DFT-r2SCAN run on Cs4K2(O2)3 [Amm2] finished: net magnetic moment μ = 0.00 μB per atom
DFT-HSE06 run on wurtzite gallium nitride finished: net magnetic moment μ = 0.00 μB per atom
DFT-r2SCAN run on NaSmGeS4 [P21] (remark: 4f moments left out) finished: net magnetic moment μ = 0.00 μB per atom
r²SCAN+rVV10 run on tetragonal YNbO4 [I41/a] finished: net magnetic moment μ = 0.00 μB per atom